Simulation summary

Q: What does HSE06 give for interstitial C near the interface of SiO2 on 4H-SiC(1-100) (1.2 Å into the amorphous SiO2 from interface 2, bonded to 1 C + 3 Si at charge +2, bonded to 4 Si at charge -2) (remark: one site in one model; one charge is only metastable; includes a wider rearrangement of the stack; the defect moves or rebonds away from this site; this method missed its lab check)?
A: The Fermi level above the 4H-SiC VBM at which charge states -1 and -2 have equal formation energy is 3.16 eV, the thermodynamic charge-transition level ε(-1/-2) below the conduction-band minimum of 4H-SiC is -0.03 eV, the Fermi level above the amorphous SiO<sub>2</sub> VBM at which charge states -1 and -2 have equal formation energy is 5.66 eV and the energy from the -1/-2 transition level up to the amorphous SiO<sub>2</sub> CBM is 1.81 eV.